Lu(OH)Cl2 (space group No. 11) was studied in HSE06 hybrid DFT, where its calculated minimum vertical gap between the valence and conduction bands equals 6.33 eV.
CsTiBr4 (space group Cmcm) was studied in r2SCAN+U+rVV10, where its calculated minimum vertical gap between the valence and conduction bands equals 1.72 eV.
Within r2SCAN+rVV10, KTlCl2 (space group No. 123) is found to have a calculated minimum vertical gap between the valence and conduction bands of 2.90 eV.
Cs3I2Cl3 (space group No. 123) was studied in HSE06 hybrid DFT, where its calculated minimum vertical gap between the valence and conduction bands equals 3.23 eV.
NaLuF4 (space group P4/mmm) was studied in HSE06 hybrid DFT, where its calculated minimum vertical gap between the valence and conduction bands equals 9.09 eV.
Within HSE06 hybrid DFT, Zr2IBrCl2 (space group No. 2) is found to have a calculated minimum vertical gap between the valence and conduction bands of 1.09 eV.
Ac2SbI3 (space group Pc) was studied in HSE06 hybrid DFT, where its calculated minimum vertical gap between the valence and conduction bands equals 1.51 eV.
Within DFT (PBEsol), NaMo2O4 (space group No. 11) is found to have a calculated minimum vertical gap between the valence and conduction bands of 0.35 eV.